Relaxed structures from a DFT study of WCl6 adsorbed on Si-terminated tetragonal WSi2(112) precovered with 14.5 Si per nm²

They can include metastable forms and reference structures, such as a clean host or a free molecule. Learned potentials proposed many of the starting structures, and made any amorphous part.

A slab (Cl6Si78W25, net moment 1.6 μB), relaxed in rev-vdW-DF2 with the first 48 atoms held:
109
Lattice="12.8777 0 0 -3.2607 9.6582 0 0 0 30" pbc="T T F"
Si 3.079 3.092 6
Si 9.518 3.092 6
Si -0.154 6.311 6
Si 6.285 6.311 6
Si 3.051 9.531 6
Si 9.49 9.531 6
Si 5.51 2.3 6.67
Si 11.949 2.3 6.67
Si 2.276 5.519 6.67
Si 8.715 5.519 6.67
Si -0.957 8.739 6.67
Si 5.482 8.739 6.67
W 1.479 1.485 7.321
W 7.918 1.485 7.321
W 4.685 4.705 7.321
W 11.124 4.705 7.321
W 1.451 7.924 7.321
W 7.89 7.924 7.321
Si 3.887 0.671 7.973
Si 10.326 0.671 7.973
Si 0.654 3.89 7.973
Si 7.093 3.89 7.973
Si 3.86 7.109 7.973
Si 10.299 7.109 7.973
Si 3.085 3.098 8.643
Si 9.524 3.098 8.643
Si -0.148 6.317 8.643
Si 6.29 6.317 8.643
Si 3.057 9.537 8.643
Si 9.496 9.537 8.643
W 5.493 2.283 9.294
W 11.932 2.283 9.294
W 2.26 5.503 9.294
W 8.699 5.503 9.294
W -0.973 8.722 9.294
W 5.465 8.722 9.294
Si 1.462 1.468 9.946
Si 7.901 1.468 9.946
Si 4.668 4.688 9.946
Si 11.107 4.688 9.946
Si 1.435 7.907 9.946
Si 7.874 7.907 9.946
Si 3.893 0.676 10.616
Si 10.332 0.676 10.616
Si 0.66 3.896 10.616
Si 7.099 3.896 10.616
Si 3.866 7.115 10.616
Si 10.304 7.115 10.616
W 9.488 9.533 11.236
W 3.088 3.093 11.316
W 9.51 3.083 11.256
W -0.157 6.33 11.3
W 6.281 6.317 11.333
W 3.042 9.511 11.313
Si 5.505 2.255 11.895
Si 11.915 2.284 11.896
Si 2.262 5.504 11.921
Si 8.718 5.501 11.891
Si -1.025 8.743 11.929
Si 5.468 8.709 11.924
Si 1.444 1.475 12.58
Si 4.692 4.708 12.631
Si 7.955 8 12.562
Si 7.923 1.458 12.684
Si 11.104 4.683 12.652
Si 1.431 7.934 12.686
W 10.353 0.701 13.227
W 0.647 3.915 13.169
W 7.136 3.868 13.192
W 3.861 0.712 13.27
W 3.841 7.11 13.349
W 10.316 7.097 13.263
Si 9.563 3.122 13.844
Si 6.345 6.236 13.928
Si -0.196 6.271 13.872
Si 2.961 3.091 13.964
Si 2.994 9.505 13.955
Si -0.512 1.886 14.399
Si 5.43 2.565 14.489
Si 8.697 5.518 14.481
Si -0.974 8.697 14.526
Si 5.374 9.079 14.49
Si 2.086 5.642 14.56
Si 8.798 8.721 14.783
Si 2.688 1.324 15.628
Si -0.438 4.101 15.645
Si 4.864 5.977 15.739
Si 9.685 1.475 15.799
Si 7.777 3.282 15.794
Si 10.85 5.977 15.795
Si 4.89 0.41 16.016
Si 0.42 0.628 16.139
Si 7.221 7.238 16.052
Si 3.542 7.885 16.064
Si 3.844 3.837 16.197
Si -0.482 7.653 16.591
Si 1.67 4.732 16.763
Si 8.668 5.388 16.908
Si 5.576 8.956 16.887
Si 11.701 2.234 17.011
Si 5.697 2.48 16.959
Si 1.698 6.979 17.259
Cl -1.325 8.648 18.411
Cl -0.614 5.58 19.239
Cl 2.008 7.65 19.33
W -0.346 7.5 20.535
Cl 3.434 0.003 21.075
Cl -2.423 7.452 21.442
Cl 0.665 6.473 22.285

A slab (Cl6Si78W25, net moment 1.6 μB), relaxed in rev-vdW-DF2 with the first 48 atoms held:
109
Lattice="12.8777 0 0 -3.2607 9.6582 0 0 0 30" pbc="T T F"
Si 3.079 3.092 6
Si 9.518 3.092 6
Si -0.154 6.311 6
Si 6.285 6.311 6
Si 3.051 9.531 6
Si 9.49 9.531 6
Si 5.51 2.3 6.67
Si 11.949 2.3 6.67
Si 2.276 5.519 6.67
Si 8.715 5.519 6.67
Si -0.957 8.739 6.67
Si 5.482 8.739 6.67
W 1.479 1.485 7.321
W 7.918 1.485 7.321
W 4.685 4.705 7.321
W 11.124 4.705 7.321
W 1.451 7.924 7.321
W 7.89 7.924 7.321
Si 3.887 0.671 7.973
Si 10.326 0.671 7.973
Si 0.654 3.89 7.973
Si 7.093 3.89 7.973
Si 3.86 7.109 7.973
Si 10.299 7.109 7.973
Si 3.085 3.098 8.643
Si 9.524 3.098 8.643
Si -0.148 6.317 8.643
Si 6.29 6.317 8.643
Si 3.057 9.537 8.643
Si 9.496 9.537 8.643
W 5.493 2.283 9.294
W 11.932 2.283 9.294
W 2.26 5.503 9.294
W 8.699 5.503 9.294
W -0.973 8.722 9.294
W 5.465 8.722 9.294
Si 1.462 1.468 9.946
Si 7.901 1.468 9.946
Si 4.668 4.688 9.946
Si 11.107 4.688 9.946
Si 1.435 7.907 9.946
Si 7.874 7.907 9.946
Si 3.893 0.676 10.616
Si 10.332 0.676 10.616
Si 0.66 3.896 10.616
Si 7.099 3.896 10.616
Si 3.866 7.115 10.616
Si 10.304 7.115 10.616
W 9.488 9.533 11.236
W 3.088 3.093 11.316
W 9.51 3.083 11.256
W -0.157 6.33 11.3
W 6.281 6.317 11.333
W 3.042 9.511 11.313
Si 5.505 2.255 11.895
Si 11.915 2.283 11.897
Si 2.262 5.504 11.921
Si 8.718 5.501 11.891
Si -1.025 8.743 11.929
Si 5.467 8.709 11.924
Si 1.444 1.475 12.58
Si 4.692 4.708 12.631
Si 7.955 8 12.562
Si 7.923 1.458 12.684
Si 11.104 4.683 12.653
Si 1.431 7.934 12.686
W 10.354 0.701 13.227
W 0.647 3.915 13.169
W 7.136 3.868 13.192
W 3.861 0.712 13.27
W 3.841 7.11 13.349
W 10.316 7.097 13.263
Si 9.563 3.122 13.844
Si 6.345 6.236 13.928
Si -0.196 6.271 13.872
Si 2.961 3.091 13.964
Si 2.993 9.505 13.956
Si -0.511 1.886 14.4
Si 5.43 2.565 14.489
Si 8.697 5.518 14.481
Si -0.973 8.697 14.526
Si 5.374 9.08 14.49
Si 2.087 5.642 14.56
Si 8.798 8.721 14.783
Si 2.688 1.324 15.627
Si -0.438 4.102 15.645
Si 4.864 5.977 15.739
Si 9.685 1.475 15.799
Si 7.777 3.282 15.794
Si 10.851 5.977 15.795
Si 4.89 0.41 16.016
Si 0.42 0.628 16.139
Si 7.221 7.238 16.052
Si 3.542 7.885 16.065
Si 3.844 3.837 16.197
Si -0.482 7.653 16.593
Si 1.67 4.732 16.763
Si 8.668 5.388 16.908
Si 5.576 8.956 16.887
Si 11.701 2.234 17.011
Si 5.697 2.48 16.959
Si 1.698 6.979 17.261
Cl -1.324 8.647 18.414
Cl -0.614 5.574 19.231
Cl 2.005 7.65 19.331
W -0.349 7.489 20.536
Cl 0.165 9.648 21.088
Cl -2.427 7.433 21.44
Cl 0.663 6.454 22.28

A slab (Cl6Si78W25, net moment 1.5 μB), relaxed in rev-vdW-DF2 with the first 48 atoms held:
109
Lattice="12.8777 0 0 -3.2607 9.6582 0 0 0 30" pbc="T T F"
Si 3.079 3.092 6
Si 9.518 3.092 6
Si -0.154 6.311 6
Si 6.285 6.311 6
Si 3.051 9.531 6
Si 9.49 9.531 6
Si 5.51 2.3 6.67
Si 11.949 2.3 6.67
Si 2.276 5.519 6.67
Si 8.715 5.519 6.67
Si -0.957 8.739 6.67
Si 5.482 8.739 6.67
W 1.479 1.485 7.321
W 7.918 1.485 7.321
W 4.685 4.705 7.321
W 11.124 4.705 7.321
W 1.451 7.924 7.321
W 7.89 7.924 7.321
Si 3.887 0.671 7.973
Si 10.326 0.671 7.973
Si 0.654 3.89 7.973
Si 7.093 3.89 7.973
Si 3.86 7.109 7.973
Si 10.299 7.109 7.973
Si 3.085 3.098 8.643
Si 9.524 3.098 8.643
Si -0.148 6.317 8.643
Si 6.29 6.317 8.643
Si 3.057 9.537 8.643
Si 9.496 9.537 8.643
W 5.493 2.283 9.294
W 11.932 2.283 9.294
W 2.26 5.503 9.294
W 8.699 5.503 9.294
W -0.973 8.722 9.294
W 5.465 8.722 9.294
Si 1.462 1.468 9.946
Si 7.901 1.468 9.946
Si 4.668 4.688 9.946
Si 11.107 4.688 9.946
Si 1.435 7.907 9.946
Si 7.874 7.907 9.946
Si 3.893 0.676 10.616
Si 10.332 0.676 10.616
Si 0.66 3.896 10.616
Si 7.099 3.896 10.616
Si 3.866 7.115 10.616
Si 10.304 7.115 10.616
W 9.489 9.537 11.231
W 3.084 3.097 11.313
W 9.511 3.078 11.254
W -0.151 6.33 11.322
W 6.283 6.313 11.326
W 3.041 9.512 11.313
Si 5.503 2.256 11.895
Si 11.92 2.281 11.912
Si 2.258 5.508 11.945
Si 8.718 5.492 11.887
Si -1.019 8.738 11.931
Si 5.469 8.709 11.919
Si 7.954 7.997 12.55
Si 1.441 1.486 12.572
Si 4.69 4.706 12.623
Si 7.923 1.458 12.68
Si 11.102 4.671 12.653
Si 1.436 7.942 12.684
W 10.363 0.698 13.225
W 0.652 3.923 13.203
W 7.132 3.864 13.192
W 10.3 7.087 13.241
W 3.858 0.731 13.261
W 3.861 7.114 13.327
Si 9.561 3.115 13.842
Si 6.351 6.243 13.915
Si -0.207 6.254 13.918
Si 2.968 3.093 13.977
Si 2.988 9.495 13.956
Si -0.507 1.851 14.451
Si 5.423 2.563 14.493
Si 8.694 5.508 14.473
Si -1.15 8.844 14.463
Si 5.378 9.079 14.484
Si 2.21 5.572 14.595
Si 8.799 8.709 14.771
Si 2.69 1.353 15.663
Si -0.41 4.065 15.674
Si 4.889 5.961 15.726
Si 9.687 1.456 15.783
Si 7.772 3.268 15.794
Si 10.845 5.911 15.77
Si 4.871 0.385 15.996
Si 7.225 7.24 16.047
Si 3.58 7.858 16.038
Si -0.227 7.452 16.095
Si 0.461 0.545 16.212
Si 3.834 3.856 16.236
Si 5.69 2.453 16.949
Si 8.66 5.384 16.899
Si 5.588 8.94 16.886
Si 11.703 2.191 17.008
Si 1.669 4.603 16.96
Si 1.77 6.885 17.195
Cl 1.385 3.622 19.023
Cl -0.932 5.891 19.208
Cl 1.807 7.711 19.223
W 0.849 5.58 20.653
Cl 3.068 5.413 21.136
Cl -0.006 3.952 21.965
Cl 0.297 7.213 22.137

A slab (Cl6Si78W25, net moment 1.6 μB), relaxed in rev-vdW-DF2 with the first 48 atoms held:
109
Lattice="12.8777 0 0 -3.2607 9.6582 0 0 0 30" pbc="T T F"
Si 3.079 3.092 6
Si 9.518 3.092 6
Si -0.154 6.311 6
Si 6.285 6.311 6
Si 3.051 9.531 6
Si 9.49 9.531 6
Si 5.51 2.3 6.67
Si 11.949 2.3 6.67
Si 2.276 5.519 6.67
Si 8.715 5.519 6.67
Si -0.957 8.739 6.67
Si 5.482 8.739 6.67
W 1.479 1.485 7.321
W 7.918 1.485 7.321
W 4.685 4.705 7.321
W 11.124 4.705 7.321
W 1.451 7.924 7.321
W 7.89 7.924 7.321
Si 3.887 0.671 7.973
Si 10.326 0.671 7.973
Si 0.654 3.89 7.973
Si 7.093 3.89 7.973
Si 3.86 7.109 7.973
Si 10.299 7.109 7.973
Si 3.085 3.098 8.643
Si 9.524 3.098 8.643
Si -0.148 6.317 8.643
Si 6.29 6.317 8.643
Si 3.057 9.537 8.643
Si 9.496 9.537 8.643
W 5.493 2.283 9.294
W 11.932 2.283 9.294
W 2.26 5.503 9.294
W 8.699 5.503 9.294
W -0.973 8.722 9.294
W 5.465 8.722 9.294
Si 1.462 1.468 9.946
Si 7.901 1.468 9.946
Si 4.668 4.688 9.946
Si 11.107 4.688 9.946
Si 1.435 7.907 9.946
Si 7.874 7.907 9.946
Si 3.893 0.676 10.616
Si 10.332 0.676 10.616
Si 0.66 3.896 10.616
Si 7.099 3.896 10.616
Si 3.866 7.115 10.616
Si 10.304 7.115 10.616
W 3.081 3.095 11.341
W 9.511 3.088 11.271
W -0.168 6.312 11.279
W 6.292 6.311 11.33
W 3.054 9.516 11.281
W 9.495 9.543 11.296
Si 5.51 2.259 11.881
Si 11.888 2.342 11.87
Si 2.255 5.498 11.93
Si 8.707 5.505 11.902
Si -1.009 8.707 11.925
Si 5.473 8.721 11.901
Si 1.557 1.419 12.576
Si 4.673 4.691 12.632
Si 7.943 7.981 12.563
Si 7.921 1.456 12.666
Si 11.1 4.701 12.68
Si 1.436 7.915 12.697
W 3.932 0.676 13.236
W 0.635 3.947 13.241
W 7.111 3.857 13.18
W 10.343 0.678 13.251
W 3.858 7.125 13.258
W 10.286 7.09 13.311
Si 9.543 3.109 13.849
Si -0.224 6.345 13.84
Si 6.293 6.188 13.937
Si 3.059 9.532 13.891
Si 2.928 2.981 13.999
Si -0.246 1.585 14.089
Si 5.416 2.491 14.465
Si 8.707 5.417 14.501
Si 5.452 8.898 14.476
Si 2.007 5.866 14.56
Si -0.969 8.83 14.551
Si 8.63 8.519 14.886
Si -0.468 4.018 15.645
Si 4.632 6.039 15.634
Si 9.412 1.398 15.749
Si 4.642 0.39 15.802
Si 7.625 3.207 15.782
Si 10.793 5.915 15.817
Si 3.8 3.848 16.093
Si 7.077 7.113 16.124
Si 3.337 8.043 16.066
Si 0.223 0.471 16.16
Si 11.458 2.105 16.704
Si -0.593 7.5 16.769
Si 5.544 2.368 16.934
Si 8.572 5.291 16.917
Si 1.603 6.652 16.905
Si 5.461 8.889 16.895
Si 2.432 0.108 16.981
Si 1.584 4.335 16.971
Cl 10.902 2.308 18.805
Cl 1.679 3.26 18.935
Cl -0.901 5.338 19.139
W -0.359 3.525 20.506
Cl 0.194 1.365 21.017
Cl 10.68 3.69 21.84
Cl 0.981 4.635 21.952
